Simulation summary

Task: estimate the GGA-PBE result for rhombohedral Ga2PBi (R3m).
Answer: atomic volume 26.8 Å3/atom

Q: What does PET-OMat-S (machine-learned potential) give for orthorhombic HfZr2Ti2N5 (Immm) (-1% equibiaxial strain in (001))?
A: The strain energy per atom is 3.340 meV/atom and the average in-plane stress (tensile positive) is -4.870 GPa.

Task: estimate the r²SCAN result for YGa2N3 (P-3m1).
Answer: K0 200 GPa

Q: What does r2SCAN+rVV10 give for orthorhombic KLaRu2O6 (Amm2) (+1.5% equibiaxial strain in (001))?
A: The strain energy per atom is 6.073 meV/atom and the average in-plane stress (tensile positive) is 5.239 GPa.

Task: estimate the MACE-MPA-0 (machine-learned potential) result for KNaSe (F-43m) (remark: without LO-TO splitting).
Answer: highest-frequency Γ mode without LO–TO splitting 147 1/cm

Task: estimate the PET-MAD-S 1.6 (machine-learned potential) result for cubic lanthanum aluminium oxide (Pm-3m) (-2% equibiaxial strain in (001)).
Answer: strain energy per atom 10.93 meV/atom and average in-plane stress (tensile positive) -8.498 GPa

Task: estimate the LDA result for trigonal ZrTiMoN3 (P3m1).
Answer: calculated Eg 0.00 eV

Q: What does r²SCAN give for tetragonal lead zirconate titanate 50/50 (P4/mmm) (6 GPa) (remark: doubtful)?
A: The me* is 0.79 mₑ.

Task: estimate the r²SCAN result for TiNbC (R3m).
Answer: atomic volume 13.7 Å3/atom

Task: estimate the GGA-PBEsol result for orthorhombic ditantalum pentoxide (Pmmn) (+2.25% equibiaxial strain in (001)).
Answer: me* 0.42 mₑ

Q: What does GGA-PBE give for orthorhombic TeMoO6 (Pmm2)?
A: The longest Te–X distance (X = first-shell neighbor) is 1.946 angstrom.

Task: estimate the GGA-PBEsol result for PbTiO2Se (P4mm).
Answer: atomic volume 17.4 Å3/atom

Q: What does MACE-MPA-0 (machine-learned potential) give for ZrGeSi4N8 (Pm) (-2.4% biaxial strain in the (001) plane)?
A: The atomic volume is 11.6 Å3/atom.

Q: What does GW (G0W0 from PBE) give for Mg3ZnO4 (Cmmm) (-0.8% uniaxial strain along [010])?
A: The calculated Eg^dir is 5.360 eV.

Task: estimate the SevenNet-l3i5 (machine-learned potential) result for triclinic AgGeF6 (P-1).
Answer: K0 22 GPa

Task: estimate the GGA-PBE result for orthorhombic Al3P2As (Pmm2).
Answer: mass per unit volume 2.777 g/cm^3, average nearest-neighbor distance ⟨dNN⟩ 2.401 angstrom, lattice constant a 3.945 angstrom, lattice constant b 11.84 angstrom and length of lattice vector c 5.575 angstrom